1. Pd₂Ga (Pnma), r²SCAN meta-GGA geometry, axes labelled c, a, b from longest to shortest: PBEsol + Boltzmann transport with a constant mean free path (remark: not checked against measurements) three-axis average of the transverse orbital MR at a field-mean free path product of 100 T nm 1.9 %, three-axis average of the transverse orbital MR at a field-mean free path product of 1000 T nm 48 %, orbital LMR at B × MFP = 100 T nm (mean of three axes) 1.1 %, orbital LMR at B × MFP = 1000 T nm (mean of three axes) 21 %